Calculated properties

We ran DFT-r2SCAN on Nb₅Al [Cmmm] and found that its average volume per atom is 17.6 Å3/atom.

When YScMg₆ [P-6m2] is calculated with DFT-r2SCAN, the average volume per atom is 24.0 Å3/atom.

We ran DFT-r2SCAN on Ag3PS3 [P21/c] and found that its average volume per atom is 21.1 Å3/atom.

We ran DFT-r2SCAN on BaYIn [P4/nmm] and found that its average volume per atom is 38.8 Å3/atom.